In2Ga2As3Sb (R3m), (11-20) surface, 10.6 Å film
functional: DFT (LDA)
electron affinity (EA): 4.29 eV